First-principles data

## H-terminated Si(111) with one H per top-layer Si atom, etch step (*Si)SiH3 + HCl(g) → *SiH + SiH3Cl(g) (HCl breaking the last Si-Si back bond), 1.15 nm² slab cell
RPBE//r2SCAN+rVV10 results
remark: not checked against measurements
E_ads of the reactant prior to reaction (more negative = stronger binding): 0.06 eV
reaction energy from the separated reactants to the separated products: -0.73 eV
ΔE_rxn (separated reactants → adsorbed products, before desorption): -0.65 eV
desorption energy of the product molecule: -0.08 eV

## a-SiO₂ with 4.1 OH/nm², etch step (*O)2Si(OH)2 + HF(g) → (*O)2SiF(OH) + H2O(g) (HF replacing OH), Si site with initial Si–O bond lengths of 1.60, 1.63, 1.64 and 1.64 Å, cell area 1.45 nm²
rev-vdW-DF2//r2SCAN+rVV10 results
remark: not checked against measurements; one patch of a glass that a learned potential made; one site of one small amorphous model; the surface is metastable, as it has a lower form
E_ads of the reactant prior to reaction (more negative = stronger binding): -0.56 eV
reaction energy from the separated reactants to the separated products: -0.19 eV
reaction energy ΔE = E(separated products) − E(separated reactants), best site found: -0.27 eV
ΔE_rxn (separated reactants → adsorbed products, before desorption): -0.23 eV
desorption energy of the product molecule: 0.04 eV